DFT results

- Bi2 Ge2 S5 (space group P-3m1, No. 164): vdW-DF3-opt2 ΔH<sub>f</sub> -0.35 eV atom⁻¹
- Ge1 Si1 Sn2 (space group I-42d, No. 122): DFT-r2SCAN ρ 5.02 g/cm³, ΔE vs. competing phases 91 meV/atom, crystal binding energy relative to isolated atoms 3.68 eV atom⁻¹
- Al1 Ba2 Na1 O4 (space group Pnma, No. 62): DFT-HSE06 ΔH<sub>f</sub> -2.62 eV atom⁻¹
- Eu3 Ga1 O1 (001) (space group I4/mcm, No. 140): DFT-r2SCAN E<sub>surf</sub> 0.73 J/m2